Simulation summary

We ran r2SCAN with semicore states on a Ga atom (bonded to 4 O at 1.82 to 1.87 Å) (the higher in coupling of 2 such) in low-density a-InGaZnO₄ model with ρ = 5.53 g·cm⁻³ (pristine, quenched model 2) (remark: such values missed their lab check; a learned potential made the glass) and found that its ⁷¹Ga quadrupolar coupling constant C_Q is -13.9 MHz.

When the gas-phase dissociation W(OMe)2⁺ → W(OMe)⁺ + OCH3 is calculated with ωB97M-V//ωB97X-D3(BJ) (remark: not checked against measurements), the dissociation energy (T = 0 K) is 5.59 eV.